Calculated properties

[HISS] Cs2MnF2Cl4(100) slab (I4/mmm), 3.4-Å-thick slab: maximum atom-resolved spin moment = 2.914 μB
[PBEsol+DMFT] LiNbO2 (R3m): largest long-lived d-shell local moment in the paramagnetic state = 0.000 μB, max. instantaneous d moment = 1.509 μB
[MS-B86bl] Ti6TaSiC4 (P-6m2), Nb at the Ta position (Nb_Ta), 1 out of 4: mean density of states in a window of roughly ±0.4 eV centred on EF = 0.446 states/eV per atom
[r2SCANh] wurtzite-stannite Cu2ZnSiSe4, Cd at the Zn position (Cd_Zn), Cd doping level: 12.5%: calculated largest spacing between adjacent energy levels near the Fermi level = 1.635 eV, calculated ε(lowest unoccupied) − ε(highest occupied) = 1.635 eV; vs experimental value: undoped Cu2ZnSiSe4 (orthorhombic, wurtzite-derived, Pmn21): band gap 2.2 eV
[GGA-PBEsol] LaZnPS (R-3m): elastic stiffness c44 = 34.73 GPa, Poisson's ratio (Voigt–Reuss–Hill average) = 0.322, longitudinal sound speed in the polycrystalline material = 4.530 km s⁻¹, polycrystalline transverse sound velocity = 2.321 km s⁻¹, Debye temperature derived from elastic moduli = 275.1 K
[HSE12s] ordered Ge0.125Si0.875 (R-3m), As at the Ge position (As_Ge), +0.8% biaxial strain in the (0001) plane (cubic {111}), 25% As substitution: mean density of states in a window of roughly ±0.4 eV centred on EF = 0.374 states/eV per atom
[HSE] c-Zr3N4 (I-43d), Cu substituting for Zr, 16.7% Cu: calculated largest spacing between adjacent energy levels near the Fermi level = 0.884 eV, calculated ε(lowest unoccupied) − ε(highest occupied) = 0.000 eV; vs experimental value: undoped Zr3N4 (cubic (c-Zr3N4), I-43d): band gap 1.6 eV
[rVV10] MoTlOCl4 (C2), sheet, number of layers: 2: maximum atom-resolved spin moment = 0.460 μB
[PBEsol+D3] As2Se3 (C2/m), neutral vacant Se site (Va_Se) (site 2 of 3), arsenic-rich, 30 atoms/cell (remark: doubtful: it includes the strain energy of another functional's geometry): formation energy = 1.30 eV
[SCAN] ordered WS0.5Te1.5 (Pmn2_1), P at the S position (P_S), 1 out of 4 (remark: doubtful: it includes the strain energy of another functional's geometry): ΔE_sub = 1.40 eV
[r²SCAN] C15 NbCr2, Cd at the Nb position (Cd_Nb), 1 out of 8: unit-cell parameter a = 6.911 Å, average of the 16 shortest interatomic distances from the doping site = 2.887 Å, relative change in mean atomic volume = -0.118 %
[HSE] BeTlBr3(001) slab (C2/m), 10.8-Å-thick slab: avg. NN distance rNN = 2.377 Å, extent of the slab's atomic coordinates along the surface normal = 8.511 Å, shortest interatomic distance d_min = 2.130 Å